Computed values

Compound	Symmetry	Case	Method	Surface energy σ [J/m^2]
(20-21) hexagonal La₆RuGa₂ surface	#189	-	DFT (r2SCAN)	0.8
InGa3Te4	P3m1	(0001) surface	r2SCAN+rVV10	0.1
(2 1 0) C15 HfCr₂ surface	-	-	DFT (r2SCAN)	2.3
Cs4MgCd5Te8	I222	(010) surface	r2SCAN+rVV10	0.3
GaSCl	P3m1	(10-13) surface	r2SCAN+rVV10	0.3
(1 2 1) tetragonal ReIr₄ surface	#87	-	DFT (r2SCAN)	2.6
(1 -1 0) triclinic Y₈In₇SbO₂₄ surface	#2	-	DFT (r2SCAN)	1.1
Na4Hf3Ti9N16	P1	(001) surface	DFT (r2SCAN)	1.1
Na3PtO4	P2/c	(010) surface	DFT (r2SCAN)	0.6
(3 1 0) tetragonal NdAlO₃ surface	#140	-	DFT (r2SCAN)	1.8
(10-11) hexagonal Mn₃Co₂As₅ surface	#194	-	DFT (r2SCAN)	1.1
(1 1 0) cubic Rh₂GaAl surface	#225	-	DFT (r2SCAN)	1.6